a-InGaZnO4 obtained at a quenching rate of 270 K ps⁻¹, Zn atom (bonded to 4 O at 1.88 to 2.16 Å), defect-free, quenched sample 6 / LAK on r2SCAN geometries (remark: such values missed their lab check; a learned potential made the glass) / ⁶⁷Zn NMR quadrupolar coupling parameter C_Q 35.9 MHz
amorphous oxide of In and Zn in the atomic ratio 1:3, Zn atom (neighbours O at 1.98, 2.00, 2.03 and 2.06 Å; nearest metal Zn at 2.81 Å; 2.42 Å from the defect) at interstitial H (charge +1; as a hydroxyl; nearest metals Zn at 2.4 Å, Zn at 2.4 Å, Zn at 2.4 Å, In at 2.5 Å and In at 2.7 Å) / HSE06 on r2SCAN geometries (remark: such values missed their lab check; a learned potential made the glass) / ⁶⁷Zn NMR quadrupolar coupling parameter C_Q 21.3 MHz / asymmetry η_Q of the quadrupole coupling tensor 0.02
amorphous In-Ga-Zn-O (In:Ga:Zn = 1:1:2), Zn atom (bonded to 4 O; 3.93 Å from the defect) at an O vacancy (charge 0; the missing O was bonded to 1 In, 1 Ga and 2 Zn; nearest metals Ga at 1.7 Å, Zn at 1.7 Å, In at 1.8 Å, Zn at 2.3 Å and In at 3.4 Å) / LAK on r2SCAN geometries (remark: such values missed their lab check; a learned potential made the glass) / ⁶⁷Zn NMR quadrupolar coupling parameter C_Q -15.1 MHz